Compound  Theory  Result
LaAsTe(101) deposited on SiC(100) [F-43m]  r2SCAN+rVV10  minimum distance across the interface d_min 2.09 angstrom
CuAl(11-2) deposited on t-HfO2(100)  r2SCAN+rVV10  minimum distance across the interface d_min 1.82 angstrom; dipole-induced potential shift at the interface 1.77 eV